Simulation summary

Mo [Im-3m, cubic], pair of substitutional Cu and P atoms on the Mo sublattice, supercell with 108 lattice sites by RPBE on rescaled r2SCAN geometries (remark: not checked against measurements; may not be converged with the k-mesh; only an order of magnitude, with no vibrational entropy) → log10 of the equilibrium pairing constant (the pairs' concentration over the product of the lone atoms', all per host atom, in dilute solution at 100 °C) 2.6, log10 of the equilibrium pairing constant (the pairs' concentration over the product of the lone atoms', all per host atom, in dilute solution at 400 °C) 1.9
Co [Fm-3m, cubic], Ti_Co + C_i defect complex, supercell with 108 lattice sites by RPBE on rescaled r2SCAN geometries (remark: not checked against measurements; only an order of magnitude, with no vibrational entropy) → log10 of the equilibrium pairing constant (the pairs' concentration over the product of the lone atoms', all per host atom, in dilute solution at 100 °C) 2.6, log10 of the equilibrium pairing constant (the pairs' concentration over the product of the lone atoms', all per host atom, in dilute solution at 400 °C) 1.9
Cu [Fm-3m, cubic], pair of substitutional Mn and Ti atoms on the Cu sublattice, supercell with 108 lattice sites by r2SCAN meta-GGA (remark: not checked against measurements; only an order of magnitude, with no vibrational entropy) → log10 of the equilibrium pairing constant (the pairs' concentration over the product of the lone atoms', all per host atom, in dilute solution at 100 °C) 1.9, log10 of the equilibrium pairing constant (the pairs' concentration over the product of the lone atoms', all per host atom, in dilute solution at 400 °C) 1.7
Al [Fm-3m, cubic], Ta_Al + O_i defect complex, supercell with 108 lattice sites by PBEsol on rescaled r2SCAN geometries (remark: not checked against measurements; the interaction reaches far, so further shells and periodic images may matter; only an order of magnitude, with no vibrational entropy) → log10 of the equilibrium pairing constant (the pairs' concentration over the product of the lone atoms', all per host atom, in dilute solution at 100 °C) 2.3, log10 of the equilibrium pairing constant (the pairs' concentration over the product of the lone atoms', all per host atom, in dilute solution at 400 °C) 1.7
Ru [P63/mmc, hexagonal], C-Cl pair, with C interstitial and Cl substituting off-center for Ru,, supercell with 96 lattice sites by r2SCAN meta-GGA (remark: not checked against measurements; may include binding to the vacancy beside Cl; the interaction reaches far, so further shells and periodic images may matter; only an order of magnitude, with no vibrational entropy) → log10 of the equilibrium pairing constant (the pairs' concentration over the product of the lone atoms', all per host atom, in dilute solution at 100 °C) 8.2, log10 of the equilibrium pairing constant (the pairs' concentration over the product of the lone atoms', all per host atom, in dilute solution at 400 °C) 4.8